First-principles data

Within DFT (PBEsol), a single Mn adatom on 3% biaxially tensile-strained Ti(0001) (remark: functionals disagree on its spin) is found to have an energy change on exchange with a surface atom of -0.856 eV.

Sc on Al's site in alpha-Al2O3 [R-3c] (charge -1, spin 1/2, about C1 symmetry, nucleus: O with 4 Al at 1.85 to 1.97 Å, 3.32 Å from the atom with the most spin, mean of 2 alike) was studied in HSE06 hybrid DFT, where its principal ¹⁷O hyperfine value (smallest in size) equals -15.8 MHz, its principal ¹⁷O hyperfine value (middle in size) equals -15.9 MHz, its principal ¹⁷O hyperfine value (largest in size) equals -19.3 MHz and its core-polarization part of the isotropic ¹⁷O hyperfine coupling equals 0.43 MHz.